Simulation summary

r2SCAN predicts that the recoil ejection of GeCl from the surface of initially clean asymmetric-dimer Ge(100)-p(2×2) with Cl added to a coverage of 3.1 × 10¹⁴ atoms/cm² (COM kick to GeCl along the outward normal, 3 Ge-Ge bonds to slab, group's Ge at depth 2.03 Å from topmost atom, A_cell = 1.28 nm², T = 0 K) (remark: this method missed its lab check on differences between elements' cohesive energies) has an energy cost of removing a neutral GeCl group with both fragment and surface held rigid of 4.70 eV.

RPBE on r²SCAN geometries predicts that the recoil ejection of HfF from the surface of initially bare monoclinic HfO2(-111), then modified (O replaced by 2 F: 0.8 per nm²) (kick along the outward normal to the group HfF as a whole with ligands that it shared with its neighbours, which has 6 Hf-O and 2 F-Hf bonds to the surface and whose Hf lies 1.59 Å below the highest atom, 1.31 nm² cell at 0 K) (remark: not checked against measurements) has an energy cost of removing a neutral HfF group with both fragment and surface held rigid of 17.39 eV.

PBEsol on r²SCAN geometries gives the recoil ejection of H from the surface of bare p(2×2) buckled-dimer (100) surface of silicon modified by adding 3.4 HF per square nanometer (H atom 0.08 Å below the topmost atom, with 1 H-Si bond to the surface, recoil along the outward surface normal, 1.18 nm² cell, 0 K) (remark: the same calculation in r2SCAN missed its lab check on differences between elements' cohesive energies) an unrelaxed binding energy of H (cost of removal as a neutral atom, all atoms fixed) of 3.50 eV.

RPBE on r²SCAN geometries gives the recoil ejection of Si from the surface of α-cristobalite SiO2(101) with 4.9 F per nm², then modified (O replaced by 2 F: 0.6 per nm²) (kick along the outward normal to the Si atom and not to its ligands, which has 2 Si-O and 2 Si-F bonds to the surface or its ligands and lies 1.00 Å below the highest atom, 1.63 nm² cell at 0 K) (remark: not checked against measurements) an unrelaxed binding energy of Si (cost of removal as a neutral atom, all atoms fixed) of 21.35 eV.

HSE06 on r²SCAN geometries gives the recoil ejection of AlF from the surface of a-Al2O3 with OH (reconstructed), OH → F at 5.4 nm⁻² (outward kick normal to the surface on all of AlF including shared ligands, 3 Al-O and 1 F-Al bonds to the surface, Al 2.24 Å below the highest atom, A = 1.11 nm², T = 0 K) (remark: not checked against measurements; a learned potential made the glass) an energy cost of removing a neutral AlF group with both fragment and surface held rigid of 11.25 eV.

RPBE on r²SCAN geometries predicts that the recoil ejection of TiCl4 from the surface of initially bare TiN(100), then modified (N replaced by 3 Cl: 2.8 per nm²) (kick along the outward normal to the group TiCl4 as a whole with ligands that it shared with its neighbours, which has 1 Ti-N and 4 Cl-Ti bonds to the surface and whose Ti lies 0.48 Å below the highest atom, 0.71 nm² cell at 0 K) (remark: not checked against measurements) has an energy cost of removing a neutral TiCl4 group with both fragment and surface held rigid of 5.40 eV.

r2SCAN gives the recoil ejection of Cl from the surface of initially bare cubic TaN(100), then modified (N replaced by 3 Cl: 2.6 per nm²) (Cl knocked outward at 0° to the surface normal, no atom higher, 1 Cl-Ta bond to the substrate, 0.77 nm² supercell at 0 K) (remark: not checked against measurements; r2SCAN probably overstates the slab's magnetism) an unrelaxed binding energy of Cl (cost of removal as a neutral atom, all atoms fixed) of 4.39 eV.

PBEsol on r²SCAN geometries predicts that the recoil ejection of MgF4 from the surface of MgO(100) slab, bare before O was replaced by 2 F at 5.7 per nm² (outward kick normal to the surface on all of MgF4 including shared ligands, 1 Mg-O and 8 F-Mg bonds to the surface, Mg 0.16 Å below the highest atom, A = 1.41 nm², T = 0 K) (remark: not checked against measurements) has an energy cost of removing a neutral MgF4 group with both fragment and surface held rigid of 16.78 eV.

PBEsol on r²SCAN geometries gives the recoil ejection of Mo from the surface of MoS2 monolayer with S partially exchanged for O (2.9 × 10¹⁴ cm⁻²) (out-of-plane outward kick to Mo, surface bonds 4 Mo-S and 2 Mo-O, 1.66 Å below the highest atom, 1.40 nm² cell, T 0 K) (remark: not checked against measurements) an unrelaxed binding energy of Mo (cost of removal as a neutral atom, all atoms fixed) of 15.38 eV.